{"formula": "tetragonal Ta2Si (ditantalum silicide)", "sg": "I4/mcm", "case": "free-standing [110] nanowire (d = 0.84 nm), 30 atoms per unit cell, composition Ta20Si10, competing magnetic state with local moments up to 0.29 μ_B summing to 1.12 μ_B", "xc": "r2SCAN meta-GGA", "remark": "partly reconstructed from the ideal cut; magnetic here, unlike the bulk, perhaps spuriously", "ΔE per 30-atom cell with respect to the magnetic configuration with moments of up to 0.19 μB totalling 0.87 μB [eV]": 0.004}